Task: estimate the MACE-MPA-0 (machine-learned potential) result for TiNbSe4 (Cmmm).
Answer: average volume per atom 23.6 Å^3/atom

Q: What does HSE06@PBE give for C7Si (P3m1)?
A: The calculated band gap is 1.95 eV.